formula & case & theory & remark & log10(R_Ru(0001)/R_AlN) for uptake at 150 °C & log10(R_Ru(0001)/R_AlN) for uptake at 250 °C & log10(R_Ru(0001)/R_AlN) for uptake at 350 °C \\
\hline
clean Ru(0001) vs. AlN(0001) with 75% of the surface Al atoms terminated by NH2 and 25% by NH3 & initial uptake of bis(ethylcyclopentadienyl)ruthenium with no inhibitor, partial pressure of the precursor: 10 Pa & transition-state theory on optB88-vdW//r2SCAN+rVV10 (no better than guessing on published processes) & r2SCAN+rVV10 missed its lab check on sticking probabilities; first steps on ideal surfaces, not a film's selectivity; this approach missed its lab check on selectivity; uptake on AlN may be too low; uptake on Ru(0001) may be too high & 32.4 & 27.1 & 23.4 \\